Li3Sc3USe8 (R-3m) was studied in r2SCAN shifted to the HSE06 gap, where its ordinary refractive index at 589 nm equals 2.21 and its refractive index along the c axis at 589 nm equals 2.51.
NaPuCl₅ (C2/c) was studied in r2SCAN+rVV10 shifted to the HSE06 gap, where its refractive index at 589 nm in a direction 35° from the a axis equals 1.94, its refractive index n along [010] at λ = 589 nm equals 1.94 and its refractive index at 31° from [001] at a wavelength of 589 nm equals 2.04.
Within r2SCAN+rVV10 shifted to the HSE06 gap, Zr₂IBr₅ (Amm2) is found to have an index of refraction for a-polarized light (589 nm) of 0.83, a refractive index n along [010] at λ = 589 nm of 2.09 and a refractive index along the c axis at 589 nm of 2.17.
Within r2SCAN, ZrPd₃ (Pm-3m) is found to have a C11 of 269 GPa, a C12 of 146 GPa and a C44 of 99.0 GPa.